Within SevenNet-0 (machine-learned potential), monoclinic MgZn₄S₃Te₂ in Cm, no. 8 is found to have a G_H of 17.20 GPa, an isotropic Young's modulus in the Voigt–Reuss–Hill (VRH) scheme of 46.49 GPa, a highest zone-center phonon frequency of the computed cell of 296.5 cm-1, a VRH Poisson's ratio of 0.351, a polycrystalline longitudinal elastic wave velocity v_l of 4.152 km s⁻¹ and a polycrystalline shear wave velocity of 1.987 km s⁻¹.